{"compound": "Cr2Rh", "space_group": "No. 227", "method": "SevenNet-l3i5 (machine-learned potential)", "B0 [GPa]": 236}
{"compound": "MgMo2Pt3", "space_group": "P4/mmm", "method": "PBEsol", "B0 [GPa]": 222}
{"compound": "Cs2MgI3Cl", "space_group": "No. 71", "method": "PBEsol", "B0 [GPa]": 16}
{"compound": "MgGa4As4Se", "space_group": "R3m", "method": "PET-OMAD-S+D3(BJ) (machine-learned potential)", "B0 [GPa]": 65}
{"compound": "WReS3Se", "space_group": "No. 156", "method": "rVV10", "B0 [GPa]": 52}
{"compound": "Sc2TiGaC", "space_group": "No. 123", "method": "PET-OMat-S (machine-learned potential)", "B0 [GPa]": 113}
{"compound": "Y2NbVO8", "space_group": "No. 119", "method": "PBEsol", "B0 [GPa]": 137}
{"compound": "TaVPt2Al2", "space_group": "No. 115", "method": "MACE-MPA-0 (machine-learned potential)", "B0 [GPa]": 147}
{"compound": "Zn2PBr", "space_group": "No. 122", "method": "PBEsol", "B0 [GPa]": 48}
{"compound": "ordered K2S0.5Se0.5", "space_group": "No. 123", "method": "PET-MAD-S 1.6 (machine-learned potential)", "B0 [GPa]": 19}
{"compound": "NaCaMgInBr6", "space_group": "R3", "method": "HSE03+SOC", "B0 [GPa]": 23}
{"compound": "BaSm2O3", "space_group": "No. 164", "method": "MACE-MPA-0 (machine-learned potential)", "B0 [GPa]": 104}
{"compound": "SnTe3", "space_group": "P4/mmm", "method": "PBEsol", "B0 [GPa]": 51}
{"compound": "bismuth sodium titanate", "space_group": "No. 25", "method": "SevenNet-l3i5 (machine-learned potential)", "B0 [GPa]": 61}
{"compound": "Al2BiSbO8", "space_group": "No. 65", "method": "PET-OMAD-S (machine-learned potential)", "B0 [GPa]": 193}
{"compound": "ordered RaBa1.5Sr0.5Se3", "space_group": "No. 8", "method": "PET-MAD-S 1.6 (machine-learned potential)", "B0 [GPa]": 37}
{"compound": "In2GeCl2Br2", "space_group": "No. 71", "method": "r²SCAN+rVV10", "B0 [GPa]": 27}
{"compound": "K2LiYI6", "space_group": "No. 146", "method": "PET-MAD-S 1.6 (machine-learned potential)", "B0 [GPa]": 14}
{"compound": "ScAgGa", "space_group": "No. 44", "method": "PBEsol", "B0 [GPa]": 96}
{"compound": "Ba2Bi2O2Te3", "space_group": "C2/m", "method": "PBEsol", "B0 [GPa]": 36}
{"compound": "ordered In0.5Ga1.5PBi", "space_group": "No. 38", "method": "HSE06", "B0 [GPa]": 56}
{"compound": "SrZrSi2O7", "space_group": "No. 63", "method": "PBEsol", "B0 [GPa]": 93}
{"compound": "LiScAlBiO6", "space_group": "No. 146", "method": "MACE-MPA-0+D3(BJ) (machine-learned potential)", "B0 [GPa]": 134}
{"compound": "RbAgTiF6", "space_group": "No. 149", "method": "SevenNet-l3i5+D3(BJ) (machine-learned potential)", "B0 [GPa]": 22}